Task: estimate the PBEsol ΔSCF on r²SCAN geometries result for the Al self-interstitial in corundum (alumina) (charge +3, atom: Al with 6 O at 1.85 Å and 2 Al at 2.31 Å, part of the defect) (remark: such values missed their lab check, which had only other elements).
Answer: core-level Al 2p binding-energy shift (relative to the perfect crystal) 1.38 eV

Task: estimate the PBEsol ΔSCF on r²SCAN geometries result for C in an interstitial position in aluminum nitride (charge -2, atom: Al with 1 C at 1.80 Å and 3 N at 1.89 to 1.92 Å, 1.8 Å from the defect) (remark: such values missed their lab check, which had only other elements).
Answer: core-level Al 2p binding-energy shift (relative to the perfect crystal) -2.16 eV

Q: What does r²SCAN ΔSCF on HSE06 geometries give for an Al atom (bonded to 3 O at 1.81 to 1.85 Å and 1 C at 2.02 Å; 1.3 Å into the amorphous Al2O3 from the interface at the C face (000-1) of 4H-SiC) in a stack of heterostructure of Al2O3 on 4H-SiC with (0001) substrate orientation (remark: atoms' shifts narrowly missed their lab check; one small model of the interface; the frozen core made Al's shifts 12% off in test molecules)?
A: The core-level Al 2p binding-energy shift (relative to the mean line inside the amorphous Al2O3) is -0.24 eV.

Task: estimate the r²SCAN ΔSCF on HSE06 geometries result for an Al atom (bonded to 5 O at 1.81 to 2.21 Å; 1.4 Å into the amorphous Al2O3 from the interface) in a stack of Al2O3 on In-terminated InAs(001) (remark: atoms' shifts narrowly missed their lab check; one small model of the interface; the frozen core made Al's shifts 12% off in test molecules).
Answer: core-level Al 2p binding-energy shift (relative to the mean line inside the amorphous Al2O3) 0.42 eV

Task: estimate the r²SCAN ΔSCF on HSE06 geometries result for an Al atom (bonded to 1 H at 1.62 Å and 4 O at 1.74 to 1.94 Å; bonded to the added H; 1.2 Å into the amorphous Al2O3 from the interface) at interstitial H (charge -1; 0.5 Å into the amorphous Al2O3 from the interface) in a stack of a-Al2O3-coated a-SiO2 (remark: atoms' shifts narrowly missed their lab check; one small model of the interface; includes a wider rearrangement of the stack; the frozen core made Al's shifts 12% off in test molecules).
Answer: core-level Al 2p binding-energy shift (relative to the same atom without the defect) -1.01 eV

Q: What does LAK ΔSCF on r²SCAN geometries give for an Al atom (bonded to 12 Ti at 2.84 to 3.14 Å; 4.1 Å into the electrode from the electrode's outer plane) in a stack of Ti3AlC(001)/a-HfO2/Ti3AlC(001) stack (remark: atoms' shifts narrowly missed their lab check; one small model of the interface; the stack's own moments are left out; the frozen core made Al's shifts 12% off in test molecules)?
A: The core-level Al 2p binding-energy shift (relative to the mean line inside the electrode) is 0.00 eV.

Task: estimate the HSE06 ΔSCF result for an Al atom (bonded to 5 O at 1.80 to 2.06 Å; 5.9 Å into the amorphous Al2O3 from the interface) in a stack of Al2O3 on As-terminated GaAs(001) (remark: atoms' shifts narrowly missed their lab check; one small model of the interface; the frozen core made Al's shifts 12% off in test molecules).
Answer: core-level Al 2p binding-energy shift (relative to the mean line inside the amorphous Al2O3) 0.63 eV

Q: What does HSE06 ΔSCF give for an Al atom (bonded to 4 As at 2.46 Å; 6.4 Å into the AlAs from the interface) in a stack of pseudomorphic AlAs on GaAs(001) (remark: atoms' shifts narrowly missed their lab check; one small model of the interface; the frozen core made Al's shifts 12% off in test molecules)?
A: The core-level Al 2p binding-energy shift (relative to the mean line inside the AlAs) is 0.00 eV.

Q: What does LAK ΔSCF on r²SCAN geometries give for an Al atom (bonded to 6 O at 1.84 to 2.18 Å; 4.1 Å into the amorphous Al2O3 from the electrode's outer plane) in a stack of TiN(001)/a-Al2O3/TiN(001) stack (remark: atoms' shifts narrowly missed their lab check; one small model of the interface; the stack has a lower, rebuilt form; the shift's zero is unsure by a few tenths of an eV; the frozen core made Al's shifts 12% off in test molecules)?
A: The core-level Al 2p binding-energy shift (relative to the mean line 3 to 5.5 Å from the metal in the amorphous Al2O3) is 0.49 eV.

Task: estimate the r²SCAN ΔSCF on HSE06 geometries result for an Al atom (bonded to 4 O at 1.69 to 1.99 Å; 3.2 Å from the defect's centre; 1.2 Å into the amorphous Al2O3 from the interface) at an O vacancy with added 2 H (charge +4; 0.3 Å into the amorphous In3GaZn2O8 from the interface) in a stack of amorphous Al2O3 on amorphous In3GaZn2O8 (remark: atoms' shifts narrowly missed their lab check; one small model of the interface; includes a wider rearrangement of the stack; the passivant doesn't stay bonded at the defect; a lower structure may be missing; the frozen core made Al's shifts 12% off in test molecules).
Answer: core-level Al 2p binding-energy shift (relative to the mean line inside the amorphous Al2O3 without the defect) 1.23 eV

Task: estimate the r²SCAN ΔSCF on HSE06 geometries result for an Al atom (bonded to 6 O at 1.86 to 1.99 Å; 1.7 Å into the amorphous Al2O3 from the interface at the Ga face (0001) of GaN) in a stack of Al2O3/GaN(0001) interface (remark: atoms' shifts narrowly missed their lab check; one small model of the interface; the glass has partly ordered; the frozen core made Al's shifts 12% off in test molecules).
Answer: core-level Al 2p binding-energy shift (relative to the mean line inside the amorphous Al2O3) -0.53 eV

Q: What does r²SCAN ΔSCF on HSE06 geometries give for an Al atom (bonded to 4 N at 1.89 to 1.91 Å; 6.0 Å into the Al0.25Ga0.75N from the interface at the Ga face (0001) of Al0.25Ga0.75N) in a stack of Al2O3/Al0.25Ga0.75N(0001) interface (remark: atoms' shifts narrowly missed their lab check; one small model of the interface; the glass has partly ordered; the frozen core made Al's shifts 12% off in test molecules)?
A: The core-level Al 2p binding-energy shift (relative to the mean line inside the Al0.25Ga0.75N) is -0.01 eV.

Task: estimate the PBEsol ΔSCF on HSE06 geometries result for an Al atom (bonded to 5 O at 1.83 to 1.95 Å; 4.4 Å from the defect's centre; 1.0 Å into the amorphous Al2O3 from the interface) at interstitial H (charge +1; 2.2 Å into the amorphous Al2O3 from the interface) in a stack of a-ZrO2-coated a-Al2O3 (remark: atoms' shifts narrowly missed their lab check; one small model of the interface; includes a wider rearrangement of the stack; the frozen core made Al's shifts 12% off in test molecules).
Answer: core-level Al 2p binding-energy shift (relative to the same atom without the defect) 0.09 eV, initial-state part of the Al 2p shift (relative to the same atom without the defect) 0.09 eV and final-state (screening) part of the Al 2p shift (relative to the same atom without the defect) 0.00 eV

Q: What does r²SCAN ΔSCF give for Al on Si's site next to C on O's site in alpha-quartz SiO2 (P3221) (charge +3, atom: Al with 4 O at 1.67 to 1.94 Å and 1 Si at 2.63 Å, part of the defect) (remark: such values missed their lab check, which had only other elements)?
A: The core-level Al 2p binding-energy shift (relative to Al on Si's site at charge -1) is 5.36 eV, the initial-state part of the Al 2p shift (relative to Al on Si's site at charge -1) is 5.38 eV and the final-state (screening) part of the Al 2p shift (relative to Al on Si's site at charge -1) is -0.02 eV.

Task: estimate the PBEsol ΔSCF on r²SCAN geometries result for Al on Ga's site next to a vacancy of Ga in β-Ga2O3 (C2/m) (charge -3, on the Ga site with 4 O at 1.84 to 1.87 Å, atom: Al with 6 O at 1.87 to 1.95 Å, part of the defect) (remark: such values missed their lab check, which had only other elements).
Answer: core-level Al 2p binding-energy shift (relative to Al on Ga's site at charge 0) -1.86 eV

Q: What does r²SCAN ΔSCF on HSE06+D3(BJ) geometries give for an Al atom (bonded to 1 F at 1.66 Å and 3 O at 1.74 to 1.81 Å; bonded to the added F; 1.9 Å into the amorphous Al2O3 from the interface) at an O dangling bond (backed by one Al) with F in place of the O (charge 0; 0.8 Å into the amorphous Al2O3 from the interface) in a stack of a-Al2O3/ML-MoS2 (remark: atoms' shifts narrowly missed their lab check; one small model of the interface; the frozen core made Al's shifts 12% off in test molecules)?
A: The core-level Al 2p binding-energy shift (relative to the same atom without the defect) is 0.23 eV.